PBE+D3(BJ) gives Cl substituting for S (site 3 of 5) in TaMo3S5Se3 [Pm] (20% Cl) (remark: doubtful: the average over energy may be far from the value at the Fermi level itself, and can even change the other way) a density of states within about 0.4 eV of the Fermi level of 0.028 states/eV per atom.

WC gives N-site C (CN) in ordered Hf0.5Zr0.5N [P-6m2] (doped with 12.5% carbon) a density of states within about 0.4 eV of the Fermi level of 0.249 states/eV per atom.

DFT (PBEsol) predicts that Lu substituting for Ba in BaSrBi6 [P4/mmm] (1 in 4) has a density of states within about 0.4 eV of the Fermi level of 0.549 states/eV per atom.

DFT (LDA) gives a neutral O vacancy in a sheet of VOCl (24-atom cell) a density of states within about 0.4 eV of the Fermi level of 0.847 states/eV per atom, a spin polarisation near the Fermi level of 80.15 %, a net spin moment of the cell of 15.7 μB and a largest spin moment on one atom of 1.896 μB.

DFT (PBEsol) gives Hf-site Zr (ZrHf) (next to 2 C and 4 N) in TiHf2C2N [I4mm] (1/10 substitution) a density of states within about 0.4 eV of the Fermi level of 0.237 states/eV per atom.

optB88-vdW gives Se-site P (PSe) (next to 3 Nb) in WNbS2Se2 [P3m1] (1/8 substitution) a density of states within about 0.4 eV of the Fermi level of 0.410 states/eV per atom.

DFT (PBEsol) gives YAl2 [Fd-3m] a density of states within about 0.4 eV of the Fermi level of 0.526 states/eV per atom.

RPBE gives LuYIr6B4 [P6/mmm] a density of states within about 0.4 eV of the Fermi level of 0.359 states/eV per atom.

DFT (PBE) predicts that a neutral Cs vacancy (VCs) in Cs2NbF6 [P-3m1] (27-atom host supercell) (remark: doubtful) has a density of states within about 0.4 eV of the Fermi level of 0.461 states/eV per atom.

DFT (PBEsol) predicts that a neutral Ti-on-In antisite in Ti2InC [P63/mmc] (32-atom cell) has a density of states within about 0.4 eV of the Fermi level of 0.535 states/eV per atom.

DFT (PBEsol) gives Si-site Ni (NiSi) in WGeSi [I4mm] (1/9 substitution) a density of states within about 0.4 eV of the Fermi level of 0.346 states/eV per atom.

DFT (PBEsol) gives Pt4Pd [C2/m] (+0.5% biaxial strain in the (001) plane ({311} of the parent cubic lattice)) (remark: doubtful) a density of states within about 0.4 eV of the Fermi level of 1.503 states/eV per atom.